DFT results

We ran revPBE on a sheet of WMoTe4 (+2% biaxial strain in its plane) and found that its directional harmonic mean hole mass ⟨1/m$_h$*⟩⁻¹ is 0.504 mₑ.
When ordered Cd$_{0.75}$Zn$_{0.25}$Te$_{0.5}$Se$_{0.5}$ in Pm is calculated with DFT (r2SCAN), the directional harmonic mean hole mass ⟨1/m$_h$*⟩⁻¹ is 0.259 mₑ.
When GeSi$_{11}$ in Cm (+2.4% isotropic strain within the (001) plane) is calculated with DFT (PBE) (remark: doubtful: the gap is so narrow that the bands may be inverted), the directional harmonic mean hole mass ⟨1/m$_h$*⟩⁻¹ is 0.194 mₑ.
We ran DFT (PBE) on MgCd$_2$SSe$_2$ in Imm2 (remark: doubtful) and found that its directional harmonic mean hole mass ⟨1/m$_h$*⟩⁻¹ is 0.326 mₑ.
When NaPF$_4$ in Cmcm (lattice fixed to that of NaBF$_4$) is calculated with PBE+D3(BJ), the directional harmonic mean hole mass ⟨1/m$_h$*⟩⁻¹ is 3.500 mₑ.
When ordered Na$_{0.5}$Li$_{0.5}$H in P4/mmm is calculated with DFT (r2SCAN), the directional harmonic mean hole mass ⟨1/m$_h$*⟩⁻¹ is 0.736 mₑ.
When YTlOSe in Pmm2 (+1.6% (010) biaxial strain, out-of-plane dimension fixed) is calculated with DFT (PBE) (remark: doubtful), the directional harmonic mean hole mass ⟨1/m$_h$*⟩⁻¹ is 0.607 mₑ.
When ordered Cd$_{0.25}$Hg$_{0.25}$Zn$_{0.5}$Te in Cm (+1% uniaxial deformation along [010]) is calculated with DFT (PBE), the directional harmonic mean hole mass ⟨1/m$_h$*⟩⁻¹ is 0.093 mₑ, the strain energy E$_s$ is 0.413 meV per atom and the applied uniaxial stress (σ > 0 for tension) is 0.433 GPa.
When HfSnSe4 in P-3m1 (+1.6% biaxial strain in the (0001) plane) is calculated with PBE+D3(BJ) (remark: doubtful: the gap is so narrow that the bands may be inverted), the directional harmonic mean hole mass ⟨1/m$_h$*⟩⁻¹ is 0.461 mₑ.
We ran rVV10 on ScGe$_2$SbSe$_5$ in P3m1 (remark: doubtful) and found that its directional harmonic mean hole mass ⟨1/m$_h$*⟩⁻¹ is 0.763 mₑ.
When ordered Cd$_{0.75}$Zn$_{0.25}$S in Pm is calculated with DFT (PBE), the directional harmonic mean hole mass ⟨1/m$_h$*⟩⁻¹ is 0.329 mₑ.
We ran DFT (LDA) on GeSi2 in P-3m1 (+2% biaxial strain in the (0001) plane) and found that its directional harmonic mean hole mass ⟨1/m$_h$*⟩⁻¹ is 0.226 mₑ, its strain energy E$_s$ is 10.49 meV per atom and its mean in-plane stress σ$_∥$ (positive = tensile) is 4.008 GPa.